VWSn (space group I4/mmm), (101) face, 12.5 Å thick layer / r2SCAN+SOC (remark: doubtful: it includes the strain energy of another functional's geometry) / specific surface energy 2.14 J/m2
La2CuSi2 (space group C2/m), (010) face, 4.2 Å thick layer / PET-OMAD-S (machine-learned potential) / specific surface energy 1.14 J/m2
Th3Pt4 (space group R-3) / PBEsol / E_form -1.17 eV per atom
Cs3CoH6 (space group Fm-3m) / r2SCAN / lattice parameter along the a axis 8.930 Å
ZrSe2 (space group P63/mmc), neutral selenium vacancy (site 2 of 2), supercell size: 36 atoms, chemical potential limit: Se-rich / HSE06+D3(BJ) (remark: doubtful: it includes the strain energy of another functional's geometry) / defect formation energy 2.48 eV
Ru2CoNi2Al5 (space group P4mm), (110) face, 8.3 Å thick layer / r2SCAN+rVV10 (remark: doubtful: it includes the strain energy of another functional's geometry) / specific surface energy 2.39 J/m2
LiBiO3 (space group R3c), Hf substituting for Bi, 1 in 8 / PBE0 / theoretical ε(lowest unoccupied) − ε(highest occupied) 0.000 eV / total spin moment per cell 1 Bohr magnetons / max. atomic spin moment m_s 0.222 Bohr magnetons
Sc4Pd2CuIn (space group R-3m), (10-10) face, 6.8 Å thick layer / HSE06 / theoretical electronic band gap 0.00 eV
LaZnGa3 (space group I4mm), neutral lanthanum-on-zinc antisite, supercell of 25 atoms / r2SCAN+SOC / density of states within about 0.4 eV of the Fermi energy 0.317 states/eV per atom
purple plague (AuAl2) (space group Fm-3m) / HSE06 / density of states within about 0.4 eV of the Fermi energy 0.260 states/eV per atom
V2IrC (space group P63/mmc), (11-20) surface, 5.6 Å film / PET-OMat-S (machine-learned potential) / specific surface energy 3.04 J/m2
Ta2WMn (space group P4/mmm) / r2SCAN (remark: without LO-TO splitting) / highest phonon wavenumber at q = 0 (without LO–TO splitting) 282 cm⁻¹